Calculated properties

| Compound | Method | Binding energy [meV/Å²] | Spacing [Å] | Interface dipole [eV] |
|---|---|---|---|---|
| 2D heterostructure lanthanum oxychloride/bismuth telluroiodide | r2SCAN+rVV10 | 9.92 | 3.50 | -0.0185 |
| 2D heterostructure MoSi2N4/molybdenum diselenide | r2SCAN+rVV10 | 18.9 | 3.39 | -0.147 |